Simulation summary

Calculations on MgP₄O₆Cl₁₀ (space group #2) with r²SCAN+rVV10 yield a calculated band gap of 4.34 eV. With HSE06, we obtain for Ba3GaN3 (space group P63/m) a calculated band gap of 1.20 eV. In the lab, Ca2Si5N8 (Cc) shows an optical gap of 4.44 eV (monoclinic). Calculations on Ca₂Si₅N₈ (space group #9) with r²SCAN yield a calculated band gap of 3.80 eV. With DD-RSH-CAM with spin-orbit coupling, we obtain for Zn₃InAlO₆ (space group #160) a calculated band gap of 4.66 eV.